Simulation summary

- Zr2Ni2AlSb in I-42d: DFT (r2SCAN) mean on-site force constant Φ_ii of Zr 188 N/m, mean on-site force constant Φ_ii of Ni 145 N/m, mean on-site force constant Φ_ii of Al 132 N/m, mean on-site force constant Φ_ii of Sb 184 N/m
- tetragonal AgAlGeSe4 in I-4: r2SCAN+rVV10 mean on-site force constant Φ_ii of Ag 54 N/m, mean on-site force constant Φ_ii of Al 172 N/m, mean on-site force constant Φ_ii of Ge 209 N/m, mean on-site force constant Φ_ii of Se 133 N/m
- trigonal SrRuIrO6 in P312: DFT (r2SCAN) mean on-site force constant Φ_ii of Sr 80 N/m, mean on-site force constant Φ_ii of Ru 548 N/m, mean on-site force constant Φ_ii of Ir 665 N/m, mean on-site force constant Φ_ii of O 206 N/m
- PbLa3VO8 in Cmcm: DFT (r2SCAN) mean on-site force constant Φ_ii of Pb 151 N/m, mean on-site force constant Φ_ii of La 191 N/m, mean on-site force constant Φ_ii of V 772 N/m, mean on-site force constant Φ_ii of O 169 N/m
- monoclinic NaSbS2 in C2/c: DFT (r2SCAN) mean on-site force constant Φ_ii of Na 28 N/m, mean on-site force constant Φ_ii of Sb 141 N/m, mean on-site force constant Φ_ii of S 91 N/m
- monoclinic Cs2AlP3O10 in P21/c: DFT (r2SCAN) mean on-site force constant Φ_ii of Cs 32 N/m, mean on-site force constant Φ_ii of Al 298 N/m, mean on-site force constant Φ_ii of P 1053 N/m, mean on-site force constant Φ_ii of O 383 N/m
- Ni5SnO4(BO3)2 in Pnma: r2SCAN+U mean on-site force constant Φ_ii of Ni 208 N/m, mean on-site force constant Φ_ii of Sn 447 N/m, mean on-site force constant Φ_ii of B 597 N/m, mean on-site force constant Φ_ii of O 287 N/m
- monoclinic BiAlSe in P21/m: r2SCAN+rVV10 mean on-site force constant Φ_ii of Bi 105 N/m, mean on-site force constant Φ_ii of Al 135 N/m, mean on-site force constant Φ_ii of Se 118 N/m
- beta-K2SO4-type Cs2SeO4: DFT (r2SCAN) mean on-site force constant Φ_ii of Cs 33 N/m, mean on-site force constant Φ_ii of Se 943 N/m, mean on-site force constant Φ_ii of O 239 N/m
- 4H-BaMnO3 in P63/mmc: r2SCAN+U mean on-site force constant Φ_ii of Ba 118 N/m, mean on-site force constant Φ_ii of Mn 402 N/m, mean on-site force constant Φ_ii of O 181 N/m
- Ba3Sc2S6 in I4/mmm: r2SCAN+rVV10 mean on-site force constant Φ_ii of Ba 62 N/m, mean on-site force constant Φ_ii of Sc 180 N/m, mean on-site force constant Φ_ii of S 97 N/m
- VO2(M): r2SCAN+U mean on-site force constant Φ_ii of V 307 N/m, mean on-site force constant Φ_ii of O 205 N/m
- cubic GaAl3As4 in P-43m: DFT (r2SCAN) mean on-site force constant Φ_ii of Ga 148 N/m, mean on-site force constant Φ_ii of Al 162 N/m, mean on-site force constant Φ_ii of As 178 N/m
- trigonal Dy2O2S in P-3m1: DFT (r2SCAN) mean on-site force constant Φ_ii of Dy 226 N/m, mean on-site force constant Φ_ii of O 178 N/m, mean on-site force constant Φ_ii of S 120 N/m
- hexagonal InTe in P-6m2: r2SCAN+rVV10 mean on-site force constant Φ_ii of In 111 N/m, mean on-site force constant Φ_ii of Te 95 N/m
- Li2TaNbO6 in R3: DFT (r2SCAN) mean on-site force constant Φ_ii of Li 49 N/m, mean on-site force constant Φ_ii of Ta 527 N/m, mean on-site force constant Φ_ii of Nb 499 N/m, mean on-site force constant Φ_ii of O 223 N/m
- sodalite-type Li4Al3Si3O12Cl: DFT (r2SCAN) mean on-site force constant Φ_ii of Li 50 N/m, mean on-site force constant Φ_ii of Al 487 N/m, mean on-site force constant Φ_ii of Si 776 N/m, mean on-site force constant Φ_ii of O 348 N/m, mean on-site force constant Φ_ii of Cl 29 N/m
- tetragonal Ca4GeP4 in P42/nmc: DFT (r2SCAN) mean on-site force constant Φ_ii of Ca 74 N/m, mean on-site force constant Φ_ii of Ge 205 N/m, mean on-site force constant Φ_ii of P 108 N/m
- rhombohedral RbRa2Ni2F9 in R3m: r2SCAN+U mean on-site force constant Φ_ii of Rb 46 N/m, mean on-site force constant Φ_ii of Ra 101 N/m, mean on-site force constant Φ_ii of Ni 235 N/m, mean on-site force constant Φ_ii of F 85 N/m
- spinel ZnIn2O4 in Fd-3m: DFT (r2SCAN) mean on-site force constant Φ_ii of Zn 125 N/m, mean on-site force constant Φ_ii of In 288 N/m, mean on-site force constant Φ_ii of O 183 N/m
- monoclinic Tb2Cu(SO4)2(OH)4 in P21/c: DFT (r2SCAN) mean on-site force constant Φ_ii of Tb 224 N/m, mean on-site force constant Φ_ii of Cu 242 N/m, mean on-site force constant Φ_ii of H 277 N/m, mean on-site force constant Φ_ii of S 1246 N/m, mean on-site force constant Φ_ii of O 379 N/m
- SrCoOSe in P63mc: DFT (r2SCAN) mean on-site force constant Φ_ii of Sr 108 N/m, mean on-site force constant Φ_ii of Co 159 N/m, mean on-site force constant Φ_ii of O 152 N/m, mean on-site force constant Φ_ii of Se 113 N/m
- tetragonal B2CS in I-42d: DFT (r2SCAN) mean on-site force constant Φ_ii of B 325 N/m, mean on-site force constant Φ_ii of C 450 N/m, mean on-site force constant Φ_ii of S 359 N/m
- Bi10Mo3O24 in C2: DFT (r2SCAN) mean on-site force constant Φ_ii of Bi 199 N/m, mean on-site force constant Φ_ii of Mo 884 N/m, mean on-site force constant Φ_ii of O 185 N/m